Computed values

transition-state theory on optB88-vdW//r²SCAN+rVV10 gives the reaction [C4H9S]* + TaCl5 → Cl* + [C4H9S]TaCl4 at a full inhibitor layer of butanethiol (bound by BuSH → C4H9S* + ½ H2; 6.1 per nm²) on clean tungsten (110) surface (1.48 nm² periodic slab, gas held at 10 Pa) (remark: not checked against measurements; from a constrained structure, not a true saddle; with estimated vibrations) a Arrhenius activation energy of the reaction from the adsorbed state (400 °C) of 3.96 eV, a log10 of the rate constant of the reaction from the adsorbed state in s⁻¹ (400 °C) of -17.6 and a log10 of the reaction probability per collision (400 °C) of -29.4.

transition-state theory on optB88-vdW//r²SCAN+rVV10 gives the reaction O-H* + Hf(NEtMe)4 → O-Hf(NEtMe)3* + HNEtMe (Hf(NEtMe)4 = tetrakis(ethylmethylamido)hafnium) on hydroxylated wurtzite ZnO(0001) (5.6 bridging OH/nm²) (1.08 nm² periodic slab, gas held at 10 Pa) (remark: r2SCAN+rVV10 missed its lab check on sticking probabilities; crowded by its periodic images; includes a rearrangement of the surface; other bonds change too; the polar slab has an unscreened field; with estimated vibrations) a Arrhenius activation energy of the reaction from the adsorbed state (250 °C) of 0.46 eV and a log10 of the rate constant of the reaction from the adsorbed state in s⁻¹ (250 °C) of 9.9.

transition-state theory on HSE06-D3(BJ)//r²SCAN+rVV10 predicts that the reaction MoF5* + H2 → MoHF4* + HF on amorphous WO3 with 4.1 OH per nm² (a model of tungsten's native oxide), carrying the product of MoF6 → MoF5* + F* (1.46 nm² periodic slab, gas held at 10 Pa) (remark: not checked against measurements; a higher saddle may lie on the way; an unconfirmed saddle; one patch of a glass that a learned potential made; the precursor's own reaction is doubtful) has a Arrhenius activation energy of the reaction from the adsorbed state (250 °C) of 1.57 eV, a log10 of the rate constant of the reaction from the adsorbed state in s⁻¹ (250 °C) of -4.6 and a log10 of the reaction probability per collision (250 °C) of -17.6.

transition-state theory on rev-vdW-DF2//r²SCAN+rVV10 predicts that the reaction O-H* + Ru(EtCp)2 → O-Ru(EtCp)* + EtCpH (Ru(EtCp)2 = bis(ethylcyclopentadienyl)ruthenium) at a full inhibitor layer of aniline (bound by aniline + OH* → C6H6N* + H2O; 4.3 per nm²), less one molecule per cell, on amorphous InGaZnO4 with 6.9 OH per nm² (1.16 nm² cell, gas at 10 Pa) (remark: not checked against measurements; a spectator ligand has slipped on or left its metal; an upper limit; crowded by its periodic images; from a constrained structure, not a true saddle; one patch of a glass that a learned potential made; the slab has a lower form; with estimated vibrations) has a Arrhenius activation energy of the reaction from the adsorbed state (250 °C) of 3.46 eV and a log10 of the rate constant of the reaction from the adsorbed state in s⁻¹ (250 °C) of -20.7.

transition-state theory on r²SCAN+rVV10 gives the reaction O-H* + Hf(NMe2)4 → O-Hf(NMe2)3* + HNMe2 (Hf(NMe2)4 = tetrakis(dimethylamido)hafnium) at a full inhibitor layer of 1,2,4-triazole (bound by triazole + OH* → C2H2N3* + H2O; 4.2 per nm²), less one molecule per cell, on amorphous HfO2 surface with an OH density of 6.7 nm⁻² (1.19 nm² periodic slab, gas held at 10 Pa) (remark: not checked against measurements; one patch of a glass that a learned potential made; the top may be a constrained point on the way into the layer; with estimated vibrations) a Arrhenius activation energy of the reaction from the adsorbed state (250 °C) of 0.63 eV, a log10 of the rate constant of the reaction from the adsorbed state in s⁻¹ (250 °C) of 7.0, a log10 of the reverse rate constant in s⁻¹ (250 °C) of 4.2 and a log10 of the reaction probability per collision (250 °C) of -6.5.

transition-state theory on optB88-vdW//r²SCAN+rVV10 predicts that the reaction MoCl5 → MoCl4* + Cl* at a full inhibitor layer of aniline (bound by aniline → C6H6N* + ½ H2; 4.0 per nm²), less one molecule per cell, on (2×2) oxygen-covered Ru(0001) surface (¼ ML in threefold hcp sites) (1.76 nm² periodic slab, gas held at 10 Pa) (remark: not checked against measurements; with estimated vibrations) has a Arrhenius activation energy of the reaction from the adsorbed state (400 °C) of 0.74 eV, a log10 of the rate constant of the reaction from the adsorbed state in s⁻¹ (400 °C) of 7.7, a log10 of the reverse rate constant in s⁻¹ (400 °C) of 12.3 and a log10 of the forward rate per site in s⁻¹, ignoring the reverse reaction (400 °C) of 4.1.

transition-state theory on r²SCAN+rVV10 gives the reaction N-H* + HfCl4 → N-HfCl3* + HCl at a full inhibitor layer of (3-aminopropyl)triethoxysilane (bound by APTES → SiC9H22NO3* + H*; 1.7 per nm²), less one molecule per cell, on amorphous Si3N4 with 4.3 NH2 and 4.3 NH per nm² (1.16 nm² cell, gas at 10 Pa) (remark: not checked against measurements; an unconfirmed saddle; its edge-sharing tetrahedra may be unusually reactive; one patch of a glass that a learned potential made; the slab has a lower form; with estimated vibrations) a Arrhenius activation energy of the reaction from the adsorbed state (250 °C) of 0.74 eV, a log10 of the prefactor of the reaction from the adsorbed state in s⁻¹ (250 °C) of 13.1, a log10 of the rate constant of the reaction from the adsorbed state in s⁻¹ (250 °C) of 6.0, a log10 of the reverse rate constant in s⁻¹ (250 °C) of 12.2 and a log10 of the reaction probability per collision (250 °C) of 0.0.

transition-state theory on r²SCAN+rVV10 gives the reaction O-H* + Mn(iPr-amd)2 → O-Mn(iPr-amd)* + HiPr-amd (Mn(iPr-amd)2 = bis(N,N'-diisopropylacetamidinato)manganese) at a full inhibitor layer of (dimethylamino)trimethylsilane (bound by SiMe3(NMe2) + H* → SiC3H9* + C2H7N; 2.8 per nm²) on amorphous SiO2 surface with an OH density of 4.1 nm⁻² (1.45 nm² periodic slab, gas held at 10 Pa) (remark: not checked against measurements; a higher saddle may lie on the way; one patch of a glass that a learned potential made; the slab has a lower form; with estimated vibrations) a Arrhenius activation energy of the reaction from the adsorbed state (250 °C) of 2.98 eV, a log10 of the prefactor of the reaction from the adsorbed state in s⁻¹ (250 °C) of 9.3, a log10 of the rate constant of the reaction from the adsorbed state in s⁻¹ (250 °C) of -19.4, a log10 of the reverse rate constant in s⁻¹ (250 °C) of 0.9 and a log10 of the reaction probability per collision (250 °C) of -32.2.

transition-state theory on rev-vdW-DF2//r²SCAN+rVV10 predicts that the reaction Ru(EtCp)2 → C14H17Ru* + H* (by C-H scission, on the surface's metal atoms; Ru(EtCp)2 = bis(ethylcyclopentadienyl)ruthenium) at a full inhibitor layer of 1-octanethiol (bound by OctSH → C8H17S* + ½ H2; 5.6 per nm²), less one molecule per cell, on clean TiN(100) surface (1.78 nm² periodic slab, gas held at 10 Pa) (remark: not checked against measurements; from a constrained structure, not a true saddle; the reference layer relaxed to a lower form; with estimated vibrations) has a Arrhenius activation energy of the reaction from the adsorbed state (250 °C) of 3.11 eV, a log10 of the rate constant of the reaction from the adsorbed state in s⁻¹ (250 °C) of -16.5 and a log10 of the reaction probability per collision (250 °C) of -30.8.

transition-state theory on r²SCAN+rVV10 predicts that the reaction [C6H5O3P]H* + MoCl5 → [C6H5O3P]MoCl4* + HCl at a full inhibitor layer of phenylphosphonic acid (bound by PhPO3H2 + OH* → PC6H6O3* + H2O; 3.6 per nm²) on amorphous Al2O3 with 7.2 OH per nm² (1.11 nm² cell, gas at 10 Pa) (remark: not checked against measurements; one patch of a glass that a learned potential made; the slab has a lower form; with estimated vibrations) has a Arrhenius activation energy of the reaction from the adsorbed state (400 °C) of 2.02 eV, a log10 of the prefactor of the reaction from the adsorbed state in s⁻¹ (400 °C) of 10.3, a log10 of the rate constant of the reaction from the adsorbed state in s⁻¹ (400 °C) of -4.8 and a log10 of the reaction probability per collision (400 °C) of -15.3.

transition-state theory on HSE06-D3(BJ)//r²SCAN+rVV10 predicts that the reaction SiCl4 → SiCl3* + Cl* on clean Si(100)-p(2×2) with buckled dimers (1.18 nm² periodic slab, gas held at 10 Pa) (remark: r2SCAN+rVV10 missed its lab check on sticking probabilities; a lower path may exist; the path was followed in a higher electronic state) has a Arrhenius activation energy of the reaction from the adsorbed state (250 °C) of 0.34 eV.

transition-state theory on r²SCAN+rVV10 gives the reaction C9H13O3Si* + H2 → SiPh(OMe)3 + H* at a full inhibitor layer of trimethoxy(phenyl)silane (bound by SiPh(OMe)3 → SiC9H13O3* + ½ H2; 1.3 per nm²) on bare Mo(110) (1.54 nm² cell, gas at 10 Pa) (remark: this method missed its lab check on layers' densities and losses; a barrierless path may exist) a Arrhenius activation energy of the reaction from the adsorbed state (250 °C) of 0.34 eV, a log10 of the prefactor of the reaction from the adsorbed state in s⁻¹ (250 °C) of 12.2, a log10 of the rate constant of the reaction from the adsorbed state in s⁻¹ (250 °C) of 8.9, a log10 of the reverse rate constant in s⁻¹ (250 °C) of 5.4 and a log10 of the reaction probability per collision (250 °C) of -26.1.